Computed values

Ge3Si3N8 in P-6, neutral Ge interstitial, 28-atom cell, from the pure elements | LDA (remark: doubtful: it includes the strain energy of another functional's geometry) | defect formation enthalpy ΔHf 4.78 eV
2H-tungsten diselenide in P63/mmc, #194, neutral vacancy on the Se sublattice, 24-site supercell, μ_W at the W-rich limit | PBE+D3(BJ) | defect formation enthalpy ΔHf 2.38 eV